MACE-MPA-0+D3(BJ) (machine-learned potential) gives monoclinic Ga2Al4P3As3 in Pm (under biaxial strain of -1% in the (001) plane) an E_strained − E_unstrained of 2.425 meV per atom and an average in-plane stress (tensile positive) of -1.831 GPa.

HSE06+D3(BJ) predicts that monoclinic H2MgF4 in C2/m (remark: doubtful: it includes the strain energy of another functional's geometry) has a ΔH_f of -2.4 eV atom⁻¹.

PET-OMat-S (machine-learned potential) gives rhombohedral Mg3Hg4Se2Te5 in R3m (ε_[0001] = +1.6%, uniaxial) a mean atomic volume of 34 Å3/atom.

DFT (r2SCAN) predicts that cubic Au6BBi2 in Fm-3m (keeping the Pd6BBi2 lattice) has a mean nearest-neighbor separation of 2.364 Å and a mean first-shell distance at the Au site of 2.187 Å.

AM05 predicts that TlInAl2Po4 in I422 has a calculated energy gap of 0.0 eV.

DFT-PBEsol predicts that monoclinic Sr2TeSeV4O16 in C2/m (remark: doubtful) has a harmonic mean of the directional hole effective masses of 2.909 mₑ.

DFT (r2SCAN) gives rhombohedral InAl4N2P3 in R3m an a-axis lattice constant of 3.647 Å, a lattice constant c of 44.83 Å, a theoretical density of 3.316 g cm⁻³ and a mean nearest-neighbor separation of 2.108 Å.

DFT (r2SCAN) gives monoclinic C5FeSe5 in C2/c (under biaxial strain of +1% in the (100) plane) a harmonic mean of the directional hole effective masses of 1.194 mₑ.

DFT (r2SCAN) gives orthorhombic W2Co3Ag3 in Amm2 (under 7.5 GPa) (remark: doubtful) a maximum distance from Co to its first-shell neighbors of 2.886 Å.

MACE-MPA-0 (machine-learned potential) gives rhombohedral CdBe3Se2Te2 in R3m a lowest zone-centre optic mode frequency (negative when imaginary) of 40.33 cm-1.

optB88-vdW gives BaMgAu2Zn in F222 (F222 order) a near-Fermi-level density of states (DOS, window half-width ≈ 0.4 eV) of 0.451 states/eV per atom.

BEEF-vdW gives cubic Fe4PtPd in F-43m (ε_[001] = +2%, uniaxial) a magnetic moment per atom of 1.7 Bohr magnetons per atom.

PET-OMat-S (machine-learned potential) gives cubic InTi4NiSe8 in F-43m a mean atomic volume of 22 Å3/atom.

r2SCAN+rVV10 gives orthorhombic CuAg3Mo2Te8 in F222 (under biaxial strain of +2% in the (010) plane) a calculated E_g^dir of 0.374 eV.

PET-OMat-S (machine-learned potential) predicts that rhombohedral W6AgSe8 in R-3 has a bulk modulus of 59 GPa.

DFT (r2SCAN) predicts that tetragonal Cr8Co in I4/mmm has a mean atomic volume of 11 Å3/atom.

SG4 predicts that Ti2Ni2SiGe in P21/m (at 4 GPa) has a calculated energy gap of 0.0 eV.

DFT-PBEsol gives rhombohedral Li7NbO6 in R3 a harmonic mean of the directional hole effective masses of 1.204 mₑ.

DFT (r2SCAN) predicts that tetragonal Zn2SnSiAs4 in I-4 has a ΔH_f of -0.3 eV atom⁻¹.

DFT-PBEsol gives orthorhombic RbScGaF7 in Immm (remark: doubtful) a harmonic mean of the directional hole effective masses of 4.772 mₑ.

BEEF-vdW predicts that cubic CaCu3O4 in Pm-3n has a reflectivity R(λ = 589 nm) of 22.22 %, a refractive index n (λ = 589 nm) of 1.606, an Im(ñ) at 589 nm of 1.211, a refractive index n (λ = 193 nm) of 1.433 and an Im(ñ) at 193 nm of 0.929.

rev-vdW-DF2 predicts that monoclinic Zr2TiMoSi4 in Pm has a near-Fermi-level density of states (DOS, window half-width ≈ 0.2 eV) of 0.580 states/eV per atom.

HISS gives cubic C4H12Br4FeP in F-43m (under 1.5 GPa) a magnetic moment per atom of 0.2 Bohr magnetons per atom.

MACE-MPA-0 (machine-learned potential) predicts that InGeSb in P63mc (remark: without LO-TO splitting) has a maximum zone-center phonon frequency (no LO-TO splitting) of 152 cm-1.

optB86b-vdW+SOC gives cubic Co3Ni in Pm-3m (under 8 GPa) a calculated energy gap of 0.0 eV.

DFT (r2SCAN) gives triclinic Ag4Zn2SnSiO8 in P1 (under biaxial strain of -0.8% in the (100) plane) a calculated energy gap of 0.5 eV.

rev-vdW-DF2 gives monoclinic SnPt2O6 in C2/m (+1.5% [001]/[010] shear strain) (remark: doubtful) a CBM effective mass of 1.17 mₑ.

TASK predicts that monoclinic In3Al2AsSb4 in C2 has a calculated energy gap of 1.3 eV.

PET-OMAD-S (machine-learned potential) predicts that orthorhombic La2CuSn6 in Amm2 has a Hill shear modulus of 32.82 GPa, a Hill Young's modulus E_H of 83.22 GPa, a Voigt-Reuss-Hill Poisson ratio ν_VRH of 0.268, a v_L (polycrystal) of 3.732 km/s, a transverse elastic wave velocity in the polycrystal of 2.101 km/s and a θ_D from the mean sound velocity of 234.5 K.

r2SCAN+SOC gives tetragonal GeSb2Se4 in I-4m2 (remark: doubtful: it includes the strain energy of another functional's geometry) a ΔH_f of -0.1 eV atom⁻¹.

MVS predicts that MnPb4 in Fmmm (on the lattice of MnSn4) has a near-Fermi-level density of states (DOS, window half-width ≈ 0.4 eV) of 0.474 states/eV per atom and a highest spin magnetic moment among all atomic sites of 3.250 μ_B.

DFT-PBEsol predicts that orthorhombic WRu6Si5 in Cmmm has a lowest zone-centre optic mode frequency (negative when imaginary) of 82.44 cm-1.